DFT results

compound  symmetry  functional  result
Ag2Au3Ge  No. 65  DFT (r2SCAN)  PDOS(EF) of silver 4d orbitals per eV per atom of Ag 0.048; PDOS(EF) of gold 5d orbitals per eV per atom of Au 0.088; PDOS(EF) of germanium 4s orbitals per eV per atom of Ge 0.14; PDOS(EF) of germanium 4p orbitals per eV per atom of Ge 0.42
Nb2MnRh3  No. 65  DFT (r2SCAN)  Mn NQCC (absolute value) 8.15 MHz; highest zero-field quadrupole resonance frequency of the Mn nuclei 2.31 MHz
Nb2MoFe  P4/mmm  DFT (r2SCAN)  imaginary part of the dielectric constant due to interband transitions at 3 eV 22; imaginary part of the dielectric constant due to interband transitions at 5 eV 16
MnFeGe  Pnma  DFT (r2SCAN)  enthalpy of formation -0.2 eV per atom
ScOF  No. 59  r²SCAN+rVV10  valence-band separation Ev1 − Ev2 0.23 eV
Ca3Zn2Ga9  No. 71  DFT (r2SCAN)  average Bader volume of Ca 13.9 Å^3; average Bader volume of Zn 17.6 Å^3; average Bader volume of Ga 21.1 Å^3
TlBa3US6  No. 167  r²SCAN+rVV10  NN U–S separation 2.63 Å; NN Tl–S separation 3.17 Å; NN Ba–S separation 3.24 Å
Ca4IrCu  No. 15  DFT (r2SCAN)  L* 79; CIELAB red-green coordinate a* -1; b* coordinate in CIELAB colour space 11; metric chroma C*ab 11
V4Ga3Al2  C2/m  DFT (r2SCAN)  number of electrons in occupied 3p states per Al atom 2.2; centroid of the occupied Al 3p PDOS (EF = 0) -4.12 eV
Sc4ZnGa3  No. 166  DFT (r2SCAN)  shear modulus of elasticity 44.7 GPa; Young's modulus 114 GPa; Poisson's coefficient ν 0.28; calculated density 5.09 g/cc; bulk modulus 84.4 GPa; AU 3.5
MnRh3Ge2  P63/mmc  DFT (r2SCAN)  enthalpy of formation -0.5 eV per atom
HfNiAs  No. 62  DFT (r2SCAN)  NN Ni–As separation 2.36 Å; NN Hf–As separation 2.74 Å
Li2TlNpO6  No. 146  DFT (r2SCAN)  energy above hull (E_hull) 90 meV per atom; cohesive energy per atom 4.72 eV per atom; calculated density 7.57 g/cc; energy of formation including the spin-orbit interaction -2.083 eV per atom
CsMnCl4  C2/m  hybrid DFT (HSE06)  computed bandgap energy 2.2 eV
NaCeIn2Br6  No. 146  r²SCAN+U  number of electrons in occupied 4p states per Br atom 5.4; centre of gravity of the occupied Br 4p states with respect to the top of the valence band -2.34 eV
Ba4CdRu3O12  No. 12  DFT (r2SCAN)  magnetization M 0.1 μ_B/atom